DFT results

Q: What does DFT-r2SCAN give for the (041) surface plane of LiFeO2 (Pnma)?
A: The surface formation energy is 1.14 J m-2.

Task: estimate the DFT-r2SCAN result for the (100) surface plane of YPt3Cu6Au3 (Imm2).
Answer: surface formation energy 1.46 J m-2

Q: What does r2SCAN+rVV10 give for the (001) surface of GeS2 (P42/nmc)?
A: The surface formation energy is 0.13 J m-2.

Task: estimate the DFT-r2SCAN result for the (20-3) surface plane of Mg6RhSn10SbO30 (Cm) (remark: may be polar).
Answer: surface formation energy 1.28 J m-2

Q: What does DFT-r2SCAN give for the (102) surface plane of Fe4Co (I4/mmm)?
A: The surface formation energy is 2.74 J m-2.

Q: What does DFT-r2SCAN give for the (100) surface plane of PdF2 (Pa-3)?
A: The surface formation energy is 0.87 J m-2.

Task: estimate the r2SCAN+rVV10 result for the (110) surface plane of CdF2·2H2O (I-4m2).
Answer: surface formation energy 0.43 J m-2

Q: What does DFT-r2SCAN give for the (0001) surface plane of CsInO2 (R-3m)?
A: The surface formation energy is 0.30 J m-2.

Q: What does DFT-r2SCAN give for the (221) surface plane of Zr4CoNi3Ge4 (P-43m)?
A: The surface formation energy is 2.11 J m-2.

Q: What does DFT-r2SCAN give for the (001) surface of MgTi8O6 (P2/m)?
A: The surface formation energy is 1.30 J m-2.

Q: What does DFT-r2SCAN give for the (11-20) surface plane of TaNi4Be (R3m) (no spin)?
A: The surface formation energy is 2.68 J m-2.

Q: What does r2SCAN+rVV10 give for the (011) surface plane of RbReO4 (Pnma)?
A: The surface formation energy is 0.28 J m-2.

Q: What does DFT-r2SCAN give for the (113) surface plane of Pd4AgHg3 (P4/mmm)?
A: The surface formation energy is 1.10 J m-2.

Q: What does r2SCAN+rVV10 give for the (10-2) surface plane of CuC12As4N12F31 (P1) (remark: perhaps lowered by a distortion)?
A: The surface formation energy is 0.10 J m-2.

Q: What does DFT-r2SCAN give for the (10-14) surface of Ga2V4O9 (P-3c1)?
A: The surface formation energy is 1.45 J m-2.

Q: What does DFT-r2SCAN give for the (101) surface plane of BaYScTe4 (Pnma)?
A: The surface formation energy is 0.57 J m-2.

Task: estimate the DFT-r2SCAN result for the (010) surface of ZnB12C2 (Imma).
Answer: surface formation energy 1.83 J m-2

Q: What does DFT-r2SCAN give for the (213) surface plane of Ag6GeO4(SO4) (I41/amd)?
A: The surface formation energy is 0.60 J m-2.

Q: What does DFT-r2SCAN give for the (110) surface plane of InP3N6 (I-42d)?
A: The surface formation energy is 1.77 J m-2.

Task: estimate the r2SCAN+rVV10 result for the (10-13) surface plane of K2Ag (P63/mmc).
Answer: surface formation energy 0.00 J m-2

Task: estimate the DFT-r2SCAN result for the (114) surface plane of Hf2RuPdAs2 (I-42d) (remark: may be polar).
Answer: surface formation energy 1.87 J m-2

Task: estimate the DFT-r2SCAN result for the (032) surface plane of LiBiO3 (Pccn).
Answer: surface formation energy 1.17 J m-2

Q: What does DFT-r2SCAN give for the (010) surface plane of HfSnO4 (Cmmm)?
A: The surface formation energy is 1.22 J m-2.

Q: What does DFT-r2SCAN give for the (10-12) surface of Zr5N6 (P63/mmc)?
A: The surface formation energy is 1.95 J m-2.

Q: What does DFT-r2SCAN give for the (101) surface plane of KSc(CO3)2 (I-42d) (remark: may be polar)?
A: The surface formation energy is 1.04 J m-2.

Q: What does DFT-r2SCAN give for the (001) surface plane of LiTi13Al26 (Pmmm)?
A: The surface formation energy is 1.16 J m-2.

Task: estimate the r2SCAN+rVV10 result for the (201) surface of Cd2GeTe4 (P-42m) (remark: perhaps lowered by a distortion).
Answer: surface formation energy 0.45 J m-2

Task: estimate the DFT-PBEsol result for the (100) surface plane of BaLaNi4In4 (P2/m) (no spin).
Answer: surface formation energy 0.76 J m-2

Q: What does r2SCAN+U+rVV10 give for the (10-14) surface of Cr3Ge2O7Cl3 (R3m) (remark: perhaps lowered by a distortion)?
A: The surface formation energy is 0.74 J m-2.

Task: estimate the DFT-r2SCAN result for the (211) surface of Zr2Ge (I4/mcm).
Answer: surface formation energy 1.94 J m-2

Task: estimate the r2SCAN+rVV10 result for the (312) surface of TlInSe2 (I-42d).
Answer: surface formation energy 0.44 J m-2

Task: estimate the DFT-r2SCAN result for the (311) surface plane of Ba2PbTiO6 (Fm-3m).
Answer: surface formation energy 0.99 J m-2